First-principles data

Calculations on rhombohedral AuAlO2 (space group R-3m) with MACE-MPA-0 (machine-learned potential) yield a bulk modulus of 166 GPa.